formula	symmetry	system	functional	remark	result
gas-phase dissociative ionization e⁻ + BH(OEt) → BH⁺ + OEt + 2 e⁻	-	-	ωB97M-V//ωB97X-D3(BJ)	not checked against measurements; a structure keeps a stray imaginary mode	thermochemical threshold at 0 K 14.73 eV
gas-phase reaction Ti(MeCp)(NMe2)3 → Ti(MeCp)(NMe2)2 + NMe2	-	-	CCSD(T)//PBE0-D3(BJ)	not checked against measurements	DH_298 (bond dissociation enthalpy) 298.6 kJ/mol
the reaction RhF* → Rh* + F* on Rh(111) precovered with 15.9 Si per nm²	-	1.01 nm² cell	optB88-vdW//rev-vdW-DF2	the same calculation in rev-vdW-DF2 missed its lab check on clean surfaces' barriers	activation energy (E_a) relative to the adsorbed reactant state 0.18 eV; reverse activation barrier from the separately adsorbed products 0.86 eV; change in transition-state energy from the clean surface, with both energies relative to the gas -2.04 eV
Y-O bond breaking by H2O in the water-solvated Y(OH)₂(H₂O)-OY(OH)₂(H₂O) cluster model of Y₂O₃	-	3 further explicit waters, in pure water, hydrolysis	r2SCAN-D4/SMD//B3LYP-D4	this method missed its lab check; the change with temperature is unreliable; rough, as its top isn't a saddle; the metal has fewer neighbors than in many solids, so may react far more easily than its film; the metal may hold too few waters; ωB97M-V's barriers on metals are below measured ones; forms with a further bridge, which can be much lower, were left out	log10(k_Eyring/s⁻¹) per bond at 80 °C in pure water 7.9; log10(k_Eyring/s⁻¹) per bond at 160 °C in pure water 8.9
gas-phase dissociative ionization e⁻ + Al(dmae) → Al + dmae⁺ (rearranged) + 2 e⁻	-	dmae: 2-dimethylaminoethoxo	PBE0-D3(BJ)//ωB97X-D3(BJ)	not checked against measurements	thermochemical threshold at 0 K 10.06 eV
two-atom system of uncharged Te and Ir in free space	-	lowest electronic state found, spin-unrestricted	scalar-relativistic PBE0	unlike r2SCAN's	net number of unpaired spins at a separation of 0.6 Å 3
180° DW on (213̄0) in wurtzite-type BN	-	an IDB* with a kink every 2½ cells, whose step moves those kinks, at +2% biaxial strain across the polar axis	LDA on r2SCAN+rVV10 geometries	not checked against measurements	γ_DW 894.3 mJ/m²; energy barrier for domain-wall motion by one step, per unit area 620.5 mJ/m²
TiP-type AsZr	-	r2SCAN structure	r2SCAN+SOC	-	ρ₀λ product along a (constant mean free path approximation) 24.6 ×10⁻¹⁶ Ω m²; ρ₀λ product along c (constant mean free path approximation) 40.4 ×10⁻¹⁶ Ω m²; constant-mean-free-path ρλ (harmonic mean over the three principal axes) 28.3 ×10⁻¹⁶ Ω m²
Pt	No. 225	suspended (110)-oriented film, 3.05 nm in thickness,, 22 atomic layers, 300 K, current along [1-10]	RPBE on rescaled PBEsol geometries	not checked against measurements	width-normalized ballistic conductance at ΔE_F = -0.2 eV 70.2 G₀/nm; width-normalized ballistic conductance at ΔE_F = -0.1 eV 74.3 G₀/nm; width-normalized ballistic conductance at ΔE_F = +0.1 eV 62.1 G₀/nm; width-normalized ballistic conductance at ΔE_F = +0.2 eV 52.1 G₀/nm
homogeneous gas reaction in which Co(CO)₂(NO) oxidatively adds SiH₂Cl₂ to afford CoH(SiHCl₂)(CO)₂(NO)	-	-	ωB97X-D3(BJ)	spin-contaminated; the bond is only partly broken in the product	ΔS of reaction at 1 bar and 298 K -177.9 J/(mol K); ZPE contribution to the enthalpy of reaction 6.3 kJ/mol
beta-N₄Si₃	No. 176	Gd atom occupying a Si lattice site (GdSi), with the pure elements as reservoirs	rev-vdW-DF2 with HSE06 band edges	not converged with the cell's size; the guest's 4f shell is frozen; not checked against measurements	formation energy with the Fermi level at midgap 2.48 eV; favoured charge state with the Fermi energy at the middle of the band gap -1 e
near-interfacial V_O defect with one N atom added, a-Al₂O₃ on a-InGaZnO₄	-	2.5 Å into the amorphous InGaZnO4 from interface 2	HSE06	one site in one model; shallow levels aren't counted; includes a wider rearrangement of the stack	stable charge state q at E_F = E_V (amorphous InGaZnO₄) 3 e; stable charge q with the Fermi energy at the amorphous InGaZnO₄ conduction-band edge -1 e
the gas-phase reaction [LuEt3]2 → 2 LuEt3	-	-	PBE0-D3(BJ)	not checked against measurements	heat of dissociation at 298 K 220.1 kJ/mol; reaction entropy ΔS_r (298 K, 1 bar) 186 J/(mol K)
cyclo-CH(SiI₂)CHCHCHCH adsorption structure on NiSi(111) with Ni/Si surface termination	-	-	rev-vdW-DF2	-	Bader charge on the adsorbate (net) -2.16 e; adsorbate-induced work function change, one adsorbate per 1.16 nm² -0.46 eV; highest harmonic vibrational frequency of the adsorbate 2980 cm-1
Li-Ir compound LiIr	No. 187	r2SCAN structure	r2SCAN	-	Sharvin conductance per unit area through the (0001) plane 0.0718 ×10¹⁵ S/m²; Sharvin conductance per unit area through the (101̄0) plane 1.16 ×10¹⁵ S/m²; Sharvin conductance per unit area through the (112̄0) plane 1.22 ×10¹⁵ S/m²; Sharvin conductance per unit area through the (101̄1) plane 1.02 ×10¹⁵ S/m²
single In adatom on suspended graphene containing a H-passivated divacancy, one H on each of its 4 edge atoms	-	where it lands	r2SCAN+rVV10	this method missed its lab check	normal distance to the central plane of the 2D layer 2.32 Å
(110)-oriented germanium with hydrogen surface termination outside the reaction site	-	band of the antisymmetric Si-H stretch of SiH3 bonded to Ge (one mode per cell) at the reacting site before the step SiH3* → SiH* + H2(g) (at two bonded surface atoms (Ge-SiH3 and Ge-H)), 1.4 nm² cell	rev-vdW-DF2	not checked against measurements	per-cell infrared absorption intensity for light polarized normal to the surface 0.0 km/mol
a free-standing (110) film of 8 cation layers cut from monoclinic (P21/c) ZrO2	-	with 1 × (3 O replaced by 2 N) on each face per 39 Å² cell	one-shot HSE06 on r2SCAN+rVV10 orbitals and geometries	not checked against measurements; the k-mesh can miss a band edge	ionisation energy (mean of both faces) 5.63 eV; EA (average of both surfaces) 1.48 eV; calculated bandgap energy (counting any surface states) 4.16 eV
gas-phase reaction Zr(N(CH3)2)3Cp → Zr(N(CH3)2)3 + Cp	-	-	r2SCAN-D4//PBE0-D3(BJ)	not checked against measurements	reaction enthalpy at 298 K 379.6 kJ/mol
gaseous SnCp⁻	-	triplet, rearranged, anion of: (cyclopentadienyl)tin	ωB97X-D3(BJ)	-	Sn partial atomic charge (Hirshfeld) -0.38 e; Hirshfeld spin population ρ_spin(Sn) 1.77
near-interfacial V_O defect with one N atom added, a-SiO₂ on a-InGaZnO₄, model #2	-	2.3 Å into the amorphous InGaZnO4 from interface 1	r2SCAN	one site in one model; includes a wider rearrangement of the stack; not checked against measurements	energy released on binding a free N atom, with the defect in charge state +1 both before and after 4.48 eV; energy released on binding a free N atom, with the defect in charge state 0 both before and after 4.45 eV
bcc W(110)/W(110) interface with 7 × 10¹⁴ N atoms/cm² between the two sides	-	listed from the bottom up, close-packed rows parallel	r2SCAN	an idealized interface	net charge per unit area of the N from Bader analysis -11.4 e/nm²
Pca2_1 Hf₀.₅Zr₀.₅O₂:(La,Sc) with 6.25% La and 6.25% Sc on the cation sublattice and 3.12% charge-compensating V_O on the O sublattice	-	stress-free, one quasi-random Hf14Zr14La2Sc2O62 cell	HSE06	the polar phase is strongly distorted	mean static dielectric constant at fixed strain 25.3; static dielectric tensor component ε_11 at fixed strain, with 1 along the long axis a 21.1; static dielectric constant along b at fixed strain 26.0; κ along the polar axis c (static, fixed strain) 28.8
WSi₂ (tungsten silicide)	No. 139	anti-site disordering, long-range order parameter 0.90, where 1 is ordered and 0 random	PBEsol	-	crystallographic density D_x 9.80 g/cm³; volume change relative to the perfect crystal with the same number of lattice sites (uncertainty at least 0.5 percentage points) 1.5 %
the gas-phase dissociative ionization e⁻ + W(vinyl)Cl5 → W(vinyl)Cl4 + Cl⁺ + 2 e⁻	-	-	ωB97M-V//ωB97X-D3(BJ)	not checked against measurements	thermochemical threshold at 0 K 14.69 eV
Ir	No. 225	suspended (110)-oriented film, 1.09 nm in thickness,, 8 atomic layers, with 9.5 O atoms/nm² adsorbed in an ordered layer on the top face, 300 K, current along [001]	PBEsol + non-self-consistent spin-orbit coupling on rescaled r2SCAN geometries	not checked against measurements	width-normalized ballistic conductance at ΔE_F = -0.2 eV 12.7 G₀/nm; width-normalized ballistic conductance at ΔE_F = -0.1 eV 13.8 G₀/nm; width-normalized ballistic conductance at ΔE_F = +0.1 eV 13.4 G₀/nm; width-normalized ballistic conductance at ΔE_F = +0.2 eV 12.7 G₀/nm
gas-phase DEA reaction CHF₂CF₂CHF₂ + e⁻ → CHF₂CF₂CHF + F⁻	-	parent molecule: 1,1,2,2,3,3-hexafluoropropane	B2GP-PLYP-D3(BJ)//ωB97X-D3(BJ)	not checked against measurements	thermochemical threshold at 0 K 1.55 eV
tetragonal (P42/nmc) ZrO2 with Sn on 12.5% of the cation sites	-	stress-free, one quasi-random Zr28Sn4O64 cell	r2SCAN+rVV10	-	average Bader charge of Sn 2.59 e; average Bader charge of Zr 2.70 e; average Bader charge of O -1.34 e
single Ti atom adsorbed on the distorted bare (100) surface of cubic TaN	-	unreacted with the surface	RPBE	the same calculation in r2SCAN+rVV10 missed its lab check; a soft, vacancy-free slab, unlike the real crystal	adatom binding energy E_b, free-atom reference (positive = bound) 3.19 eV
Si-Sn bond breaking by HF(aq) in SiGeSn modeled as a Si(OH)₃-SnH₃ cluster	-	3 further explicit waters, etchant at 1 mol/L, associative path	ωB97M-V/SMD//B3LYP-D4	this method missed its lab check	electronic energy of the product complex relative to the isolated reactants -145.7 kJ/mol
H interstitial in amorphous In-Zn-O (In:Zn = 5:1)	-	174-atom sample no. 2, Fermi level at the conduction band minimum, against ½H2	HISS	a learned potential made the glass; not checked against measurements	formation energy of the energetically most favourable site, charge +1 -1.36 eV; defect formation energy at the lowest-energy site (q = -1, only the hydride counted for q = -1) 0.79 eV; minimum formation energy across sites in the -1 charge state (O–H configuration with two electrons trapped nearby) 0.24 eV
Cu-Al compound CuAl₂	No. 140	diffusion of interstitial He	r2SCAN+rVV10 on rescaled r2SCAN geometries	not checked against measurements	E_m (3D diffusion, without ZPE) 1.16 eV; migration energy E_m for three-dimensional diffusion including r2SCAN ZPE 1.14 eV